Simulation summary

When BaS₃ (barium trisulfide) (space group P-42₁m) is calculated with r2SCAN, the energy liberated on incorporation of O₂ is 4.79 eV per molecule and the gravimetric O₂ uptake in the first step is 27.4 %. We ran r²SCAN+U on LiCo2CrO4 (space group P2/m) and found that its maximum atomic magnetic moment μ_max is 2.61 μ_B, its saturation magnetic polarisation Js is 1.44 T and its energy of the lowest non-ferromagnetic order relative to the ferromagnetic state is 15 meV per magnetic atom.